Simulation summary

| formula | space group | system | functional | remark | result |
|---|---|---|---|---|---|
| gas-phase dissociation HNEt2 → CH3CH2NHCH2 + CH3 | - | parent molecule: diethylamine | r2SCAN-D4//ωB97X-D3(BJ) | not checked against measurements | bond strength (BDE, 0 K) 3.11 eV |
| amorphous In-Ga-Zn oxide (In:Ga:Zn = 2:2:1) | - | Ga atom (neighbours O at 1.79, 1.87, 1.88 and 2.00 Å; nearest metal Ga at 2.84 Å; 3.25 Å from the defect) at interstitial H (charge +1; as a hydroxyl; nearest metals Ga at 2.3 Å, Zn at 2.5 Å, Zn at 2.9 Å, In at 3.0 Å and In at 3.1 Å) | HSE06 on r2SCAN geometries | such values missed their lab check; a learned potential made the glass | C_Q(⁷¹Ga) 32.3 MHz; quadrupolar asymmetry parameter ηQ 0.84 |
| gas-phase protolysis Ti(N(CH3)2)4 + NH3 → Ti(N(CH3)2)3(NH2) + HN(CH3)2 | - | - | ωB97X-D3(BJ) | - | length of the first reactant's titanium–nitrogen bond undergoing reaction 1.90 Å; Ti–N Mayer bond order in the first reactant (reacting bond) 0.96; Hirshfeld atomic charge on titanium in reactant 1 0.51 e; second reactant's reacting H–N bond length 1.01 Å; Mayer bond order of the reacting H-N bond in the second reactant 1.00 |
| O-site vacancy in amorphous quaternary In–Ga–Zn–O, In:Ga:Zn = 1:3:6 | - | 32 sampled sites that can trap electrons, Fermi level at the conduction band minimum | DFT-HSE06 | a learned potential made the glass; not checked against measurements | share of sites most stable in charge state 0 62 %; share of sites most stable in charge state +2 38 % |
| gas-phase dissociation InMe(OtBu) → InMe + OtBu | - | - | r2SCAN-D4//ωB97X-D3(BJ) | not checked against measurements | bond strength (BDE, 0 K) 2.02 eV |
| Nb-for-Zr substitution in a freestanding 1T-phase ZrS2 monolayer | - | - | DFT-HSE06 | such values missed their lab check | (-/2-) charge transition level above the VBM 2.33 eV; (-/2-) charge transition level below the CBM -0.28 eV; position of the -1/-2 defect transition level relative to E_vac -4.78 eV |
| gaseous AlCl(NMe2) | - | name: chloro(dimethylamido)aluminium | CCSD(T)//ωB97X-D3(BJ) | not checked against measurements | IE_v 8.08 eV; adiabatic ionization energy 7.10 eV; E(neutral) − E(anion) with both at the neutral equilibrium geometry 1.30 eV; EA_ad 1.78 eV; vertical detachment energy of the anion 2.21 eV |
| amorphous Al2O3 with 7.2 OH/nm² | - | reaction O-[C4H12NSi]* + Ru(EtCp)2 → O-Ru(EtCp)* + [C4H12NSi]EtCp (Ru(EtCp)2 = bis(ethylcyclopentadienyl)ruthenium) at a full inhibitor layer of bis(dimethylamino)dimethylsilane (bound by SiMe2(NMe2)2 + H* → SiC4H12N* + C2H7N; 1.8 per nm²), less one molecule per cell,, 1.11 nm² cell | optB88-vdW//r2SCAN+rVV10 | not checked against measurements; one patch of a glass that a learned potential made; the slab has a lower form | energy change of reaction from isolated reactants to adsorbed products 2.54 eV; overall reaction energy, separated reactants to separated products 3.55 eV |
| surface-bound SiHI3 on silicon-terminated C54-TiSi2(111) | - | - | detailed balance with unit sticking on rev-vdW-DF2 | this method missed its lab check on binding energies; some starts fell apart, so it may be short-lived | log10 k_des (s⁻¹) at 200 °C 10.8; log10 k_des (s⁻¹) at 300 °C 11.8; log10 k_des (s⁻¹) at 400 °C 12.5 |
| β-Si3N4(0001) surface terminated with 6.0 OH nm⁻² and 6.0 NH nm⁻² | - | bis(tert-butylimido)bis(dimethylamido)molybdenum adsorbed, 1.50 nm² cell | transition-state theory on ωB97M-V//r2SCAN+rVV10 | not checked against measurements; the slab has a lower form | Ea(molecular desorption, 250 °C) in the Arrhenius rate law 1.04 eV; log10 of the molecular desorption rate constant in s⁻¹ at 150 °C 8.0; log10 of the molecular desorption rate constant in s⁻¹ at 250 °C 10.3; log10 of the molecular desorption rate constant in s⁻¹ at 350 °C 11.9; log10 of the molecular desorption rate constant in s⁻¹ at 450 °C 13.1 |
| beta′-ZnCu | - | r2SCAN structure | LAK + Boltzmann transport with a constant relaxation time | the same calculation in r2SCAN missed its lab check on Hall coefficients for a constant mean free path | low-field ordinary Hall constant at 295 K (positive if hole-like) 0.160 ×10⁻¹⁰ m³/C |
| CoSi2 | Fm-3m | freestanding (111) thin film (t = 1.84 nm), 18 atomic layers, both faces Si-terminated and cut 0.77 Å above the next Co layer, with 8.2 N atoms/nm² adsorbed in an ordered layer on the top face, 300 K, current along [10-1] | PBEsol on rescaled r2SCAN geometries | not checked against measurements | ballistic conductance per unit width 15.2 G₀/nm; ballistic conductance per unit area 0.641 ×10¹⁵ S/m²; ballistic conductance per area normalized to the bulk value 0.798; σ/σ_bulk in the constant relaxation time approximation with τ = τ_bulk 0.592; ballistic conductance relative to the clean film along the same crystal direction 0.790 |